First-principles data

Compound, Functional, Remark, C-F distance in the transition state (breaking bond) [Å], Magnitude of the transition state's imaginary frequency (rigid slab) [cm-1], Net Bader charge on the adsorbate in the transition state [e], Zero-point correction to the forward barrier [eV]
surface reaction CFO_ads → CO_ads + F_ads on single-crystal Rh(111), rev-vdW-DF2, the saddle is mainly another motion than the bond's breaking, 1.44, 30, -0.37, -0.03
the reaction CF2CCHC(CF2)O* → CFCCHC(CF2)O* + F* on Al-terminated θ-CuAl2(001), rev-vdW-DF2, -, 1.56, 101, -3.86, -0.02